ScZrP2 [R-3m], neutral N interstitial, 52-atom cell by HISS → density of states within about 0.4 eV of the Fermi level 0.251 states/eV per atom
cubic Laves phase Cr₂Nb by HSE06 hybrid DFT → density of states within about 0.4 eV of the Fermi level 0.670 states/eV per atom